Calculated properties

Within PBEsol+DMFT, the (110) surface of Fe2IrAl3 (P4/mmm) (6.2 Å film) is found to have a maximum long-time d-shell magnetic moment in the paramagnetic phase of 1.496 μ_B, a largest instantaneous d-shell magnetic moment of 2.128 μ_B and a quasi-particle mass in units of the bare band mass of 2.676.
A slab model of the (001) surface of ZrTiSn (about 8 Å thick (on the ordered crystal's own axes), with Si for the outermost Sn) was studied in PBEsol+DMFT, where its maximum long-time d-shell magnetic moment in the paramagnetic phase equals 0.355 μ_B, its largest instantaneous d-shell magnetic moment equals 1.650 μ_B and its quasi-particle mass in units of the bare band mass equals 1.158.
cubic TaMo₂ (Fd3̄m) was studied in PBEsol+DMFT, where its maximum long-time d-shell magnetic moment in the paramagnetic phase equals 0.090 μ_B, its largest instantaneous d-shell magnetic moment equals 1.752 μ_B and its quasi-particle mass in units of the bare band mass equals 1.068.
Sc on the Ga site (Sc_Ga) in D03 Fe₃Ga (12.5% Sc) was studied in PBEsol+DMFT, where its maximum long-time d-shell magnetic moment in the paramagnetic phase equals 2.377 μ_B and its largest instantaneous d-shell magnetic moment equals 2.648 μ_B.
Pb substituting for Al (13-fold site) in Mn2FeAl3 (P4/mmm) (1 in 12) was studied in PBEsol+DMFT, where its maximum long-time d-shell magnetic moment in the paramagnetic phase equals 2.790 μ_B and its largest instantaneous d-shell magnetic moment equals 3.126 μ_B.
Within PBEsol+DMFT, Ni on the Co site (Ni_Co) (site 3 of 4) in rhombohedral CoPt (R3m) (25% Ni) is found to have a maximum long-time d-shell magnetic moment in the paramagnetic phase of 1.457 μ_B and a largest instantaneous d-shell magnetic moment of 1.834 μ_B.
Sb on the Mn site (Sb_Mn) in rhombohedral MnIn₂GeO₆ (R3) (1 in 4) was studied in PBEsol+DMFT, where its maximum long-time d-shell magnetic moment in the paramagnetic phase equals 4.851 μ_B and its largest instantaneous d-shell magnetic moment equals 4.866 μ_B.
tetragonal CoPtNi₂ (I4̄m2) was studied in PBEsol+DMFT, where its maximum long-time d-shell magnetic moment in the paramagnetic phase equals 1.429 μ_B, its largest instantaneous d-shell magnetic moment equals 1.836 μ_B and its quasi-particle mass in units of the bare band mass equals 2.814.